First-principles data

With PBE+D3(BJ), we obtain for NbMoSe4 (P-6m2, No. 187) a density of 6.853 g/cm³, a mean distance to the nearest neighbour of 2.561 Å, a lattice constant a of 3.349 Å, a lattice constant c of 12.59 Å and a mean distance from the Nb site to its 6 nearest neighbours of 2.580 Å. Calculations on Ti3ZrO8 (Immm, No. 71) (+2% (001) biaxial strain) with DFT (r2SCAN) yield a longest distance from Zr to its first shell of neighbours of 2.116 Å and a strain normal to the (001) plane of -0.669 %. Calculations on Ga7InSe7S (P3m1, No. 156) (+1% axial strain in the [11-20] direction) with SevenNet-0+D3(BJ) (machine-learned potential) yield a volume of 25 Å³ per atom. With MACE-MPA-0 (machine-learned potential), we obtain for InSc2YN4 (I-4m2, No. 119) (-3% axial strain in the [001] direction) an energy relative to the unstrained cell of 10.07 meV/atom and a uniaxial stress, positive in tension of -8.867 GPa.